DFT results

Crystal  Symmetry  Functional  Result
MgHf2P3  P-3m1  r2SCAN  bulk modulus 112 GPa
Zr12PdZn3  P4/mmm  r2SCAN  states at the Fermi level 0.95 per eV per atom
ErFeC2  Amm2  r2SCAN  elastic constant (C11) 199 GPa; elastic constant (C12) 65.6 GPa; elastic constant (C13) 102 GPa; elastic constant (C22) 414 GPa; elastic constant (C23) 142 GPa; elastic constant (C33) 324 GPa
marcasite-type OsAs2  -  r2SCAN  bulk over shear modulus 1.35; longitudinal sound speed 5.71 km/s; transverse sound speed 3.48 km/s; mean sound speed 3.85 km/s; Debye temperature 445 K; minimum lattice thermal conductivity 1.1 W/(m K)
Ba3Pt4Zn2In2  P-3m1  r2SCAN  resistivity times mean free path along worst axis 47.4 ×10⁻¹⁶ Ω m²
ScAl7  Fm-3m  r2SCAN  electrons per atom (filled shells, Sc 3d) 2.2; band centre from the Fermi level (filled shells, Sc 3d) -2.22 eV; electrons per atom (filled shells, Al 3p) 2.1; band centre from the Fermi level (filled shells, Al 3p) -4.16 eV
Ir4Sn3Si  Pm  r2SCAN  colour CIELAB (L*) 76; colour CIELAB (a*) 1; colour CIELAB (b*) 3; colour CIELAB (C*) 3
Zr3TcHg2  P4/mmm  r2SCAN  formation energy -0.33 eV/atom
Ba3SiS5  I4/mcm  HSE06  calculated least direct gap 3.15 eV; calculated band gap with spin-orbit coupling 3.15 eV
Al2TiI2Br6  C2/m  r2SCAN+U+rVV10  electron effective mass 41.00 m_e
C2H8Cl6CuNZr  P2_1/c  r2SCAN+rVV10  nearest neighbours (N–H) 1.03 Å; nearest neighbours (H–C) 1.09 Å; nearest neighbours (Cu–Cl) 2.24 Å; nearest neighbours (H–Cl) 2.40 Å; nearest neighbours (Zr–Cl) 2.40 Å
CsMnI3  P6_3/mmc  r2SCAN+U+rVV10 shifted to the HSE06 gap  refractive index at long wavelengths 2.00; electronic permittivity 4.01; refractive index at 589 nm 2.07; birefringence at long wavelengths 0.010; birefringence at 589 nm 0.009; Abbe number 20
Ba13Au2  P-1  r2SCAN  nearest neighbours (Ba–Au) 3.23 Å; nearest neighbours (Ba–Ba) 4.54 Å
Sc5Mg2Ni2Pd  P4/mbm  r2SCAN  mean Bader charge (Sc) 1.33 e; mean Bader charge (Mg) 0.65 e; mean Bader charge (Ni) -2.83 e; mean Bader charge (Pd) -2.29 e
scheelite-type AgIO4  -  r2SCAN  gap slope with pressure -73.3 meV/GPa; calculated gap slope with log volume 3.81 eV; calculated least direct gap slope with log volume 3.79 eV; hydrostatic bulk modulus 52.0 GPa
LiBiInO4  Imma  r2SCAN  calculated band gap with spin-orbit coupling 0.00 eV
NiPt5P  P4/mmm  r2SCAN  magnetic moment 0.00 μB/atom
Li2CdCrCl6  P1  r2SCAN+U  hole mass (at 8° from [01−1]) 6.8 m_e; hole mass (at 11° from [1−10]) 49 m_e
ErCuSb2  P4/nmm  r2SCAN  volume 22.3 Å³/atom
FeZn5  Cmmm  r2SCAN  states at the Fermi level per eV per atom of its element (Fe 3d) 0.73; states at the Fermi level per eV per atom of its element (Zn 3d) 0.006
Fe2AsSe3  Pm  r2SCAN  nearest neighbours (Fe–As) 2.33 Å; nearest neighbours (Fe–Se) 2.36 Å
Cs2CdBr2F2  I4/mmm  r2SCAN+rVV10  electron effective mass 0.45 m_e
YMoRu  Imma  r2SCAN  elastic constant (C44) 41.9 GPa; elastic constant (C55) 34.1 GPa; elastic constant (C66) 25.9 GPa
RaCoAm2S5  I4/mcm  r2SCAN  volume 23.1 Å³/atom